* Bi2 Pd4 Sb2 Zr3 (space group I-42m, no. 121): HSE06 calculated smallest direct gap 1.31 eV, calculated E_g (with SOC) 0.58 eV, calculated lowest direct bandgap including spin-orbit interaction 1.25 eV